Calculated properties

DFT-r2SCAN run on AlAs (aluminum arsenide), beryllium on the aluminum site, charge -1, Td symmetry finished: mean Be–As distance over 4 neighbors of the defect Be atom in a 64-site cell with one k-point = 2.315 Å, total magnetic moment (spin contribution) = 0 Bohr magnetons
DFT-r2SCAN run on zinc-blende GaAs (space group F-43m), Be on Ga's site, charge -1, Td symmetry finished: mean Be–As distance over 4 neighbors of the defect Be atom in a 64-site cell with one k-point = 2.297 Å, total magnetic moment (spin contribution) = 0 Bohr magnetons